Simulation summary

Within PBE+D3(BJ), S substituting for F in rutile MgF2 (P42/mnm) (1 in 16) is found to have a cell spin magnetic moment of 1 μ_B and a maximum site-projected spin moment of 0.988 μ_B. In substituting for Si in Mg2HfSiAs4 (I-4) (1 in 4) was studied in GGA-PBE (remark: doubtful), where its cell spin magnetic moment equals 0.334 μ_B and its maximum site-projected spin moment equals 0.032 μ_B.